DFT results

an N vacancy near the interface of SiO2 on Si3N4 (model 2), 2.2 Å into the amorphous Si3N4 from interface 2, at a site bonded to 3 Si
functional: TASK
remark: one site in one model; a metastable level in HSE06; the same calculation in HSE06 missed its lab check
Fermi level above the amorphous Si3N4 VBM at which charge states +1 and 0 have equal formation energy: 2.66 eV
Fermi level above the amorphous Si3N4 VBM at which charge states 0 and -1 have equal formation energy: 2.28 eV